Computed values

gas-phase abstraction W((CH3)3CN)2(N(CH3)2)2 + OH → W((CH3)3CN)2(CH3NCH2)(N(CH3)2) + H2O by ωB97X-D3(BJ) -> C-H distance (reacting bond in the first reactant) 1.10 Å, C-H Mayer bond order (reacting bond in the first reactant) 0.95, Hirshfeld charge on the W in the first reactant 0.65 e, Hirshfeld charge on the C at the reaction site in the first reactant -0.07 e
reactant complex of the gas-phase abstraction Sc(N(CH3)2)3 + CH3 → Sc(CH3NCH2)(N(CH3)2)2 + CH4, doublet by ωB97X-D3(BJ) -> C-H distance (bond that the reaction breaks) 1.11 Å, C-H Mayer bond order (bond that the reaction breaks) 0.94, C-H distance (bond that the reaction forms) 2.92 Å, C-H Mayer bond order (bond that the reaction forms) 0.00
entrance complex for the Ga(C2H4)(C2H5)2 + CHF3 abstraction channel of the gas-phase Ga(C2H5)3 + CF3 reaction, doublet by ωB97X-D3(BJ) -> C-H distance (bond that the reaction breaks) 1.10 Å, C-H Mayer bond order (bond that the reaction breaks) 0.97, C-H distance (bond that the reaction forms) 3.21 Å, C-H Mayer bond order (bond that the reaction forms) 0.00
transition state of the gas-phase abstraction Co(EtCp)2 + CH3 → Co(cyclo[C(CHCH3)CHCHCHCH])(EtCp) + CH4, triplet path by ωB97X-D3(BJ) -> C-H distance (breaking bond) 1.26 Å, C-H Mayer bond order (breaking bond) 0.57, C-H distance (forming bond) 1.45 Å, C-H Mayer bond order (forming bond) 0.47
reactant complex of the gas-phase abstraction Sc(MeCp)3 + OH → Sc(cyclo[C(CH2)CHCHCHCH])(MeCp)2 + H2O, doublet by ωB97X-D3(BJ) -> C-H distance (bond that the reaction breaks) 1.10 Å, C-H Mayer bond order (bond that the reaction breaks) 0.93, O-H distance (bond that the reaction forms) 2.40 Å, O-H Mayer bond order (bond that the reaction forms) 0.00